Simulation summary

compound; space group; case; method; remark; E_form [eV atom⁻¹]
Cd5Hg2Se7; R3m; -; PBEsol+D3; doubtful: it includes the strain energy of another functional's geometry; -0.4
Ti5Ta; Amm2; -; DFT-LDA; doubtful: it includes the strain energy of another functional's geometry; 0.1
YScTe; P4/nmm; -; r²SCAN; -; -1.0
C2H8Cl2N4Te2Zn; P-1; -; rVV10; -; -0.3
ordered Hf0.5Ti0.5Si2C3; Cm; -; r²SCAN; -; -0.2
MgCo2AsP; Fmm2; chemically ordered, Fmm2; r2SCAN+rVV10; doubtful: it includes the strain energy of another functional's geometry; -0.4
Na2YBiTe4; P2/m; -; HSE; -; -1.1
FePTe; P2_1/c; -; AM05; doubtful: it includes the strain energy of another functional's geometry; -0.5
HfZr4C4N; I4/mmm; -; r²SCAN; -; -1.3
CaPtO3; P6_322; -; HSE; -; -1.6
Rb2AgP; Cmcm; -; MS-PBEl; -; -0.3
MnRuP; P-62m; -; GGA-PBEsol; not the ground state; -0.5
NbW2Mo4; I4mm; -; WC; doubtful: it includes the strain energy of another functional's geometry; 0.0
TaTiRu10; Pmmm; -; GGA-PBEsol; -; -0.1
KScRu2O6; P4/mmm; -; SevenNet-l3i5 (machine-learned potential); -; -1.4
BaSrLuFeO6; F-43m; -; GGA-PBEsol; -; -2.6